The etch step (*Ge)(*Si)SiF2 + F2(g) → (*Si)SiF3 + *GeF (F2 breaking the Si-Ge back bond; once the site has reacted with 1 F2; Ge in place of one of the site's Si neighbours) on Si(100)-(2×1), with one F on each dimer atom (1.18 nm² cell) was studied in HSE06-D3(BJ)//r²SCAN+rVV10 (remark: not checked against measurements), where its adsorption energy before reaction (negative if bound) equals -0.04 eV and its ΔE_rxn (separated reactants → product, most favourable site found) equals -6.93 eV.
The etch step (*O)2SiF2 + COF2(g) → (*O)SiF3 + *OCOF (COF2 breaking the Si-O back bond) on amorphous SiO2 with 4.1 F per nm² (at the Si that starts bonded to F at 1.56, F at 1.58, O at 1.60 and O at 1.61 Å, whose 1.61 Å bond breaks, 1.45 nm² cell) was studied in HSE06-D3(BJ)//r²SCAN+rVV10 (remark: not checked against measurements; one patch of a glass that a learned potential made; one site of one small amorphous model; the surface is metastable, as it has a lower form), where its reactant adsorption energy (negative if bound) equals -0.31 eV, its ΔE (separated reactants → product) equals -0.08 eV and its ΔE_rxn (separated reactants → product, best site found) equals -0.37 eV.
The etch step (*Ge)(*GeH)(*Si)SiH + HF(g) → (*Ge)(*GeH)(*Si)SiF + H2(g) (HF replacing H) on Si0.5Ge0.5(100) (2×1) reconstruction with one H on each atom of the dimers (at a site where one Si atom starts bonded to H at 1.49, Si at 2.36, Ge at 2.40, Ge at 2.45 Å, 1.22 nm² cell) was studied in rev-vdW-DF2//r²SCAN+rVV10 (remark: not checked against measurements; one random arrangement of the alloy), where its adsorption energy before reaction (negative if bound) equals -0.19 eV, its ΔE_r from isolated reactants to desorbed products equals -1.00 eV, its reaction energy before product desorption, relative to the separated reactants equals -1.05 eV and its product desorption energy equals 0.05 eV.
The reaction PH3(g) + H* → PH2* + H2(g) (exchange with a surface group; the two bonds swap partners) at a surface Ge atom on H-terminated Ge(001)-(2×1) (2.56 nm² cell) was studied in RPBE//r²SCAN+rVV10 (remark: not checked against measurements), where its adsorption energy before reaction (negative if bound) equals 0.20 eV, its reaction energy after desorption of the gaseous product, relative to the separated reactants equals -0.13 eV, its reaction energy ΔE, separated reactants → adsorbed products (before desorption) equals -0.09 eV and its desorption energy of the gaseous product equals -0.05 eV.
The reaction N-H* + SiMe(NMe2)3 → N-SiMe(NMe2)2* + HNMe2 (first ligand exchange) on β-Si3N4(0001) with 6.0 NH2 and 6.0 NH per nm² (1.50 nm² cell) was studied in ωB97M-V//r²SCAN+rVV10 with a CCSD(T) cluster correction (remark: not checked against measurements), where its adsorption energy before reaction (negative if bound) equals -0.70 eV, its reaction energy after desorption of the gaseous product, relative to the separated reactants equals -0.46 eV, its reaction energy ΔE, separated reactants → adsorbed products (before desorption) equals -0.83 eV and its desorption energy of the gaseous product equals 0.37 eV.
The reaction CH3Cl(g) → CH3* + Cl* (dissociative adsorption; CH3 goes to the C atom and Cl to the Si atom) at an atom of a step's edge and a top atom bonded to it (bare Si and bare C) on otherwise hydrogen-terminated 4H-SiC(000-1) surface with steps one bilayer high (2.62 nm² cell) was studied in HSE06-D3(BJ)//r²SCAN+rVV10 (remark: not checked against measurements), where its adsorption energy before reaction (negative if bound) equals -0.66 eV and its reaction energy ΔE, separated reactants → product equals -4.20 eV.